* tetragonal Ni2PdWGe2 (space group #99), neutral Pd-on-Ni antisite defect (PdNi), cell size N_atoms = 24: r2SCAN+rVV10 density of states within about 0.4 eV of the Fermi level 0.647 states/eV per atom
* tetragonal Sc5SiS4 (space group #87): HSE12s density of states within about 0.4 eV of the Fermi level 0.341 states/eV per atom
* orthorhombic ZnY3N (space group #63), (100) face, 7.0 Å thick film: DFT (LDA) density of states within about 0.4 eV of the Fermi level 0.750 states/eV per atom
* tetragonal Ga2Co5Fe (space group #139), neutral Fe-on-Ga antisite defect (FeGa), cell size N_atoms = 32: DFT (r2SCAN) density of states within about 0.4 eV of the Fermi level 0.604 states/eV per atom, spin polarisation near the Fermi level -49.77 %, net spin moment of the cell 47.73 μB, largest spin moment on one atom 3.072 μB
* tetragonal cobalt distannide (space group #140), Cr at the Co position (CrCo), 1-in-8 replacement: DFT (LDA) (remark: doubtful: the run may have ended in a false, metastable or unconverged electronic or spin state) density of states within about 0.4 eV of the Fermi level 0.730 states/eV per atom, net spin moment of the cell 0.000 μB, largest spin moment on one atom 0.000 μB
* ScNbAs (space group P4/nmm), Ti substituting for Sc, 1 in 8: DFT (r2SCAN) density of states within about 0.4 eV of the Fermi level 0.549 states/eV per atom
* rhombohedral GaZn2CuSe4 (space group #160): hybrid DFT (HSE06) density of states within about 0.4 eV of the Fermi level 0.151 states/eV per atom
* tetragonal In2ZnNiRh4 (space group #123): TM density of states within about 0.4 eV of the Fermi level 0.596 states/eV per atom, spin polarisation near the Fermi level -42.32 %, largest spin moment on one atom 1.042 μB
* tetragonal Ga2Cu2Y (space group #139), Sr at the Y position (SrY), 1-in-5 replacement: DFT-PBEsol (remark: doubtful: the average over energy may be far from the value at the Fermi level itself, and can even change the other way) density of states within about 0.4 eV of the Fermi level 0.497 states/eV per atom
* hexagonal Sn3InAu2 (space group #187), neutral In-on-Au antisite defect (InAu) (next to 1 Au, 1 In and 6 Sn), cell size N_atoms = 36: WC density of states within about 0.4 eV of the Fermi level 0.425 states/eV per atom
* hexagonal Zn2CoLa6 (space group #189): BEEF-vdW density of states within about 0.4 eV of the Fermi level 1.316 states/eV per atom
* MgScZr2 (space group Pmm2), neutral Mg-on-Zr antisite (next to 4 Mg, 2 Sc and 6 Zr), 32-atom cell: hybrid DFT (HSE06) density of states within about 0.4 eV of the Fermi level 0.788 states/eV per atom
* Cu2TiTe3, I substituting for Te (next to 3 Cu and 2 Ti) in a sheet, 5.56% I: DFT (r2SCAN) density of states within about 0.4 eV of the Fermi level 0.380 states/eV per atom
* orthorhombic PbSn3In2Fe6 (space group #44): hybrid DFT (HSE06) (remark: not the ground state) density of states within about 0.4 eV of the Fermi level 0.358 states/eV per atom, spin polarisation near the Fermi level -17.55 %, largest spin moment on one atom 3.013 μB, energy of mixing from Fe3InSn2 and Fe3InPb2 in the P6/mmm structure 3.832 meV/atom
* tetragonal Ir4LaB4 (space group #86), neutral missing B atom (VB), cell size N_atoms = 36: HISS density of states within about 0.4 eV of the Fermi level 0.276 states/eV per atom
* Nb5WC2N4 (space group P3m1): hybrid DFT (HSE06) density of states within about 0.4 eV of the Fermi level 0.231 states/eV per atom